Calculated properties

crystal  symmetry  system  theory  remark  result
Cu3Nb2O8  P-1  Ir substituting for Cu (site 1 of 2), 1 in 6  DFT (PBEsol)  not the ground state; doubtful: the moment doesn't fit the electron count, so bands are partly filled on this k-mesh  density of states within about 0.4 eV of the Fermi energy 0.395 states/eV per atom; spin polarization around the Fermi energy -41.14 %; net magnetic moment of the simulation cell (spin only) 3.837 Bohr magnetons; maximum local spin moment 0.547 Bohr magnetons
LiFePb₂O₆  R3  neutral point defect Li_Pb (site 1 of 2), relative to the pure elements, supercell of 40 atoms  r2SCAN meta-GGA  doubtful: the cell may not be fully relaxed  defect formation enthalpy ΔHf -0.43 eV
NiAgCu₃  R3m  -  r2SCAN meta-GGA  -  E_form 0.14 eV/atom
ordered Mg₀.₂₅Cd₀.₂₅Hg₀.₅Se  P3m1  neutral point defect Oᵢ, simulation box of 32 atoms  r2SCAN meta-GGA  -  calculated largest energy gap near the Fermi level 0.367 eV; calculated energy separation between the highest filled and lowest empty states 0.367 eV
TiV2Mn  Immm  neutral Ti-on-V antisite, 36-atom cell, from the pure elements  HSE06 hybrid DFT  doubtful: it includes the strain energy of another functional's geometry  defect formation enthalpy ΔHf 0.23 eV
delafossite copper indium oxide  R3̄m  point defect Lu_In, 1 out of 7  DFT (PBEsol)  -  energy of substitution -4.64 eV
Ta₅Al₃C  P3̄1m  -  HSE06 hybrid DFT  -  density of states within about 0.4 eV of the Fermi energy 0.282 states/eV per atom
Zr₅C₄N  C2/m  point defect O_C (site 2 of 2), 1 out of 12  HISS  -  density of states within about 0.4 eV of the Fermi energy 0.160 states/eV per atom
ZrGeO₄ (zirconium germanate)  I4₁/amd  -  r2SCAN+rVV10  -  electron effective mass m* 0.65 m_0
CaZrV₂O₈  I4̄m2  point defect Hf_V (site 1 of 2), 1 out of 6  r2SCAN meta-GGA  -  energy of substitution 1.23 eV
Cs₂GeI₄ (100) surface  I4/mmm  8.7 Å thick film  HSEsol  doubtful: it includes the strain energy of another functional's geometry  surface energy 0.14 J/m²
rhombohedral perovskite potassium niobium oxide  -  point defect Li_Nb, 1 out of 7  vdW-DF3-opt2  -  calculated largest energy gap near the Fermi level 2.624 eV; calculated energy separation between the highest filled and lowest empty states 0.000 eV